crystal	space group	case	functional	calculated band gap [eV]
NaHgO	P4/nmm	-	DFT-HSE06	2.59
CaNiSi	Pnma	no spin	DFT-r2SCAN	0.00